First-principles data

Calculations on Ge substituting for Al (site 3 of 4) in Ti2WAl9 (P4/mmm) (1 in 18) with DFT-PBEsol yield a substitution energy of 0.43 eV. With DFT-PBEsol, we obtain for monoclinic ordered Hf0.5Zr0.5O2 (P2_1, monoclinic) a shortest distance between two atoms of 2.026 Å.